Formula, Space group, Case, Method, Remark, Result
monoclinic hafnium(IV) oxide, P2_1/c, "niobium–fluorine complex (Nb_Hf–F_O), charge -1, spin 1/2, on the O site with 3 Hf at a mean 2.08 Å, about C1 symmetry, nucleus: Hf with 7 O at 2.08 to 2.25 Å, 3.21 Å from the atom with the most spin", DD-PBE0 on HSE06 geometries, this charge is never the stable one, N↑ − N↓ in the atom's Voronoi cell -0.058 electrons
Br-Si(100)(2×1) with one Si-Br bond on each dimer atom, -, "one impact of a neutral 5 eV Cl atom, perpendicular incidence, target point 0.1 Å from the highest Si, line 0.77 Å from Br lying 2.1 Å above the top and 0.10 Å from Si lying at the top, substrate at 0 K", r2SCAN molecular dynamics, "one trajectory, not a mean", maximum depth d_max of Cl below the topmost host atom (negative above it) -3.56 Å; distance of closest approach between the projectile and any Br atom 1.85 Å; maximum E_recoil over all Si atoms of the slab 0.24 eV; maximum E_recoil over all Br atoms of the slab 2.82 eV
reaction CoCp(CO)2(g) + 2 Si2Cl6(g) + 5/2 H2(g) → CoSi(s) + 3 SiCl4(g) + CH3CH2CH3(g) + C2H2(g) + 2 CO(g), -, -, optB88-vdW//rev-vdW-DF2, "this method missed its lab check, putting depositions too far uphill", electronic reaction energy ΔE_r 0.37 eV; reaction free energy at 200 °C with each gas at 1 bar -0.57 eV; reaction free energy at 300 °C with each gas at 1 bar -0.81 eV; reaction free energy at 400 °C with each gas at 1 bar -1.03 eV
"In-Ga-Zn oxide (amorphous, 2:1:1 metal atomic ratio)", -, "O atom (neighbours Zn at 2.01 Å (which has 4 O), In at 2.15 Å (6 O), In at 2.16 Å (6 O), In at 2.18 Å (5 O); 2.27 Å from the defect) at an O vacancy holding one H (charge +1; as H on metal; the missing O was bonded to 3 In and 1 Zn; nearest metals In at 2.0 Å, Zn at 2.0 Å, In at 2.3 Å, In at 2.4 Å and Ga at 3.2 Å)", HSE06 ΔSCF on r2SCAN geometries, "not checked against measurements; a learned potential made the glass; without the cell's charged background, about 0.2 eV higher per unit of positive charge", oxygen 1s core-level binding energy minus its mean value in the film without defects -0.29 eV
"Pca2₁ Hf0.5Zr0.5O2 with 3.12% Mg on cation sites, compensated by vacancies on 1.56% of O sites", -, "biaxially strained (+1%) (001) film, single Zr16Hf15MgO63 SQS, coherent polarization reversal by exchange of the polar and nonpolar spacer layers", r2SCAN+rVV10, this method missed its lab check; real films switch at far lower fields, "intrinsic coercive field from the maximum slope of the switching path, forward 24.1 MV/cm; homogeneous-switching coercive field from the path's steepest slope, backward 30.1 MV/cm"
interstitial oxygen close to the interface of SiO2 with the (1-100) face of 4H-SiC, -, "depth of 0.1 Å in amorphous SiO2 from interface 2, 3 Si neighbor(s) in charge state +2, 2 Si neighbor(s) in charge state -2", r²SCAN, one site in one model; one charge is only metastable; its rebonding leaves an atom further out short of a bond; the same calculation in HSE06 missed its lab check, "ε(0/-1) − E_VBM, 4H-SiC 2.74 eV"
orthorhombic-phase (100) Hf0.5Zr0.5O2 on top of a-Al2O3, -, Zr atom (bonded to 6 O at 2.06 to 2.22 Å; 2.2 Å from the defect's centre; 1.4 Å into the orthorhombic Hf0.5Zr0.5O2 from the interface) at an O vacancy (charge 0; at the interface) in a stack, r2SCAN ΔSCF on HSE06 geometries, atoms' shifts narrowly missed their lab check; one small model of the interface; the alloy is an ordered stand-in, change in the same atom's Zr 3d binding energy on introducing the defect -1.09 eV
the reaction CH3CH(CH3)NCHCHNC(CH3)CH3* + O* → CH3CH(CH3)NCHCNC(CH3)CH3* + OH* on Ni(111), -, -, harmonic transition-state theory on r2SCAN+rVV10//rev-vdW-DF2, the same calculation in rev-vdW-DF2 missed its lab check on barriers, "log₁₀(k_1/s⁻¹), forward step, per site with θ = 1 for each adsorbed reactant, T = 200 °C 5.6; log₁₀(k_1/s⁻¹), forward step, per site with θ = 1 for each adsorbed reactant, T = 300 °C 7.0; log₁₀(k_1/s⁻¹), forward step, per site with θ = 1 for each adsorbed reactant, T = 400 °C 8.0; log10 of the reverse reaction rate per site in s⁻¹ at unit coverages and 300 °C 4.7"